Calculated properties

Crystal & Symmetry & Functional & Effective mass of electrons [m_0] \\
\hline
C$_2$H$_6$N$_{10}$S$_2$ & P-1, #2 & r²SCAN & 2.69 \\